When BiScS$_2$ (C2/c, monoclinic) is calculated with HSE06 with spin-orbit coupling, the signed inversion gap at the HSE06 level (positive if normal, negative if inverted) is -0.74 eV, the HSE06+SOC band gap is 0.00 eV and the topological bandgap E$_g$,topo (HSE06) is 0.00 eV.

When Tl$_2$Te$_3$ (C2/c, monoclinic) is calculated with HSE06 with spin-orbit coupling, the signed inversion gap at the HSE06 level (positive if normal, negative if inverted) is 0.83 eV, the HSE06+SOC band gap is 0.44 eV and the topological bandgap E$_g$,topo (HSE06) is 0.00 eV.

We ran HSE06 with spin-orbit coupling on GeAs$_4$Te$_7$ (P$\bar{3}$m1, trigonal) and found that its signed inversion gap at the HSE06 level (positive if normal, negative if inverted) is 0.00 eV, its HSE06+SOC band gap is 0.00 eV and its topological bandgap E$_g$,topo (HSE06) is 0.00 eV.

We ran HSE06 with spin-orbit coupling on Bi$_2$Sb$_2$Se$_3$ (R$\bar{3}$m, rhombohedral) and found that its signed inversion gap at the HSE06 level (positive if normal, negative if inverted) is -1.32 eV, its HSE06+SOC band gap is 0.11 eV and its topological bandgap E$_g$,topo (HSE06) is 0.00 eV.

When Ca$_2$TeCl$_2$ (R$\bar{3}$m, rhombohedral) is calculated with HSE06 with spin-orbit coupling, the signed inversion gap at the HSE06 level (positive if normal, negative if inverted) is 3.62 eV, the HSE06+SOC band gap is 2.98 eV and the topological bandgap E$_g$,topo (HSE06) is 0.00 eV.

We ran HSE06 with spin-orbit coupling on Bi$_2$Te$_2$Se (R$\bar{3}$m, rhombohedral) and found that its signed inversion gap at the HSE06 level (positive if normal, negative if inverted) is -0.69 eV, its HSE06+SOC band gap is 0.36 eV and its topological bandgap E$_g$,topo (HSE06) is 0.36 eV.